Computed values

amorphous InGaZnO4, O atom (neighbours Ga at 1.89 Å (which has 4 O), In at 2.07 Å (5 O), In at 2.14 Å (4 O); 2.32 Å from the defect) at an O vacancy (charge +1; the missing O was bonded to 3 In and 1 Zn; nearest metals Zn at 1.8 Å, In at 2.0 Å, In at 2.3 Å, In at 2.5 Å and Ga at 3.6 Å) | DFT (r2SCAN) (remark: not checked against measurements; a learned potential made the glass; this form is never the stable one in HSE06) | isotropic component of the ¹⁷O hyperfine tensor: -70.0 MHz | ¹⁷O hyperfine principal value (smallest in magnitude): -56.0 MHz | ¹⁷O hyperfine tensor eigenvalue of second-largest magnitude: -56.0 MHz | largest-magnitude principal value of the ¹⁷O hyperfine tensor: -97.0 MHz